Computed values

* decomposition of surface-bound SiF$_{4}$ to surface-bound SiF$_{3}$ and fluorine adatom on Ir(100): RPBE//rev-vdW-DF2 (remark: the reactant is unbound in this method, so this means little) barrier height from the adsorbed reactant to the transition state 1.23 eV
* reaction Ni(tmeda)Cl2* → Ni(tmeda)Cl* + Cl* on Ni/Si-terminated NiSi(111) precovered with 3.9 I per nm², 1.54 nm² cell, tmeda: tetramethylethylenediamine: RPBE//rev-vdW-DF2 (remark: may be bound too weakly, as this method favours another spin; the reactant is unbound in this method, so this means little) barrier height from the adsorbed reactant to the transition state 0.26 eV
* CH$_{3}$CH$_{2}$I* → CH$_{3}$CHI* + H* step on the (0001) facet of Ru precovered with 0.6 p-cymene per nm², 1.59 nm² cell, cymene: p-cymene: optB88-vdW//rev-vdW-DF2 (remark: the same calculation in rev-vdW-DF2 missed its lab check on clean surfaces' barriers; only an estimate, as no saddle converged; further bonds break past the saddle; the top lies below the separated reactants or products) barrier height from the adsorbed reactant to the transition state 0.51 eV, E$_{TS}$ − E(separately adsorbed products) -1.06 eV
* surface reaction Mo(CH$_{2}$CHCHCH$_{2}$)$_{3}$_ads → Mo(CH$_{2}$CHCHCH$_{2}$)$_{2}$(CH$_{2}$CHCCH$_{2}$)_ads + H_ads on Mo(110) with 11.4 × 10¹⁴ cm⁻² of preadsorbed H, slab cell with a surface area of 1.75 nm²: RPBE//rev-vdW-DF2 (remark: the reactant is unbound in this method, so this means little) barrier height from the adsorbed reactant to the transition state 0.61 eV
* reaction Rh(MeCp)(chd)* → Rh(chd)* + (MeCp)* on Rh(211) precovered with 7.3 CO per nm², 1.78 nm² cell, chd: 1,3-cyclohexadiene: optB88-vdW//rev-vdW-DF2 (remark: the same calculation in rev-vdW-DF2 missed its lab check on clean surfaces' barriers) barrier height from the adsorbed reactant to the transition state 0.95 eV, transition-state energy referenced to the vapor-phase reactant -1.62 eV
* CH$_{3}$C(O)CHC(CH$_{2}$)O(ads) → CH$_{2}$C(O)CHC(CH$_{2}$)O(ads) + H(ads) on RuAl(110) with mixed Al/Ru termination: rev-vdW-DF2 (remark: this method missed its lab check) barrier height from the adsorbed reactant to the transition state 0.41 eV
* the reaction MoH2Cp2* → MoH2(cyclo[CCHCHCHCH])(Cp)* + H* on Si-terminated tetragonal MoSi2(112) precovered with 3.6 N(CH3)2 per nm², 1.65 nm² cell: optB88-vdW//rev-vdW-DF2 (remark: the same calculation in rev-vdW-DF2 missed its lab check on clean surfaces' barriers) barrier height from the adsorbed reactant to the transition state 1.56 eV, transition-state energy referenced to the vapor-phase reactant 0.87 eV
* the reaction Hf(CH3O)(CH3)* → Hf(CH3)* + CH3O* on Hf/N-terminated HfN(100): r2SCAN+rVV10//rev-vdW-DF2 (remark: the same calculation in rev-vdW-DF2 missed its lab check) barrier height from the adsorbed reactant to the transition state 1.65 eV
* reaction AlCpCl2* → AlCpCl* + Cl* on Al/Cu-terminated θ-CuAl2(101): RPBE//rev-vdW-DF2 barrier height from the adsorbed reactant to the transition state 0.01 eV, transition-state energy referenced to the vapor-phase reactant -0.41 eV
* reaction AlCpI* → AlI* + (Cp)* on Al-terminated D023-ZrAl3(110): RPBE//rev-vdW-DF2 barrier height from the adsorbed reactant to the transition state 0.31 eV